DFT results

With PBEsol + Kubo-Greenwood, we obtain for randomly placed interstitial B atoms in Rh [Fm-3m] (12.0 per 100 lattice sites, atoms at rest, averaged over directions) (remark: not checked against measurements) a ρ0 of 16.2 μΩ-cm and a residual electrical resistivity normalized by defect concentration of 1.3 μΩ cm per % of sites.
With rev-vdW-DF2, we obtain for a bilayer of WSSe (S-W-Se from the bottom) on MoSSe (S-Mo-Se from the bottom) sliding from AbA BcB to AbA CaC stacking (atomic planes listed from the bottom, A/B/C for anions, layers strained to share one in-plane unit cell) (remark: not checked against measurements) a unit-cell parameter of 3.231 Å, a change in the electrostatic potential step (top vacuum minus bottom vacuum) of 117.2 mV and a switchable vertical polarization in 2D (half the absolute difference in areal dipole density between the two states) of 0.519 pC/m.